DFT results

Calculations on NaAuRe2O8 (space group I-4) (at 4.5 GPa) with GGA-PBEsol yield a change in volume of -8.316 %.